Computed values

formula, symmetry, system, method, remark, result
the gas-phase dissociative ionization e⁻ + OCH2CF3 → CF3CH2⁺ (rearranged) + O + 2 e⁻, -, "parent molecule: 2,2,2-trifluoroethoxyl radical", CCSD(T)//ωB97X-D3(BJ), not checked against measurements, thermochemical threshold energy at 0 K 12.84 eV
wurtzite aluminum nitride, P6_3mc, "pair made of aluminum-site germanium and a nitrogen self-interstitial, global-minimum configuration found for each charge state", HSE06 hybrid DFT, not checked against measurements, lowest principal value of the elastic dipole (positive if it expands the crystal) (charge 0) 9.3 eV; middle principal value of the elastic dipole (positive if it expands the crystal) (charge 0) 9.9 eV; highest principal value of the elastic dipole (positive if it expands the crystal) (charge 0) 23.2 eV
third intermediate in the aqueous cleavage of the Si-N bond of Si(NHSiH3)(NH2)2-NH2 (a cluster model of silicon nitride) by acid hydrolysis with H3O⁺, -, "3 further explicit waters, etchant at 1 mol/L, associative path; at this point: adduct", B3LYP-D4/C-PCM, -, Si-N distance (bond to the leaving group) 1.989 Å; Si-O distance (new bond) 1.658 Å; angle between the new bond and the bond to the leaving group 86 degrees
bulk InP (F-43m) in which 3.12% of the indium sites are occupied by tin (impurity density 6.1×10²⁰ cm⁻³), -, "periodic impurity array (q = 0), undoped r2SCAN+rVV10 latt. params., w/o SOC", r2SCAN meta-GGA, not checked against measurements, shift of the valence band edge on doping (aligned at the host's cores) -0.036 eV; spectral weight kept by the valence band edge 100 %; share of the valence band edge on Sn 0.5 %; shift of the conduction band edge on doping (aligned at the host's cores) -0.116 eV; spectral weight kept by the conduction band edge 91 %; share of the conduction band edge on Sn 4.7 %